First-principles data

[r²SCAN+rVV10] chalcopyrite silver indium ditelluride: average electron effective mass = 0.08 mₑ
[r2SCAN meta-GGA] LiBiS2 in R-3m: average electron effective mass = 0.33 mₑ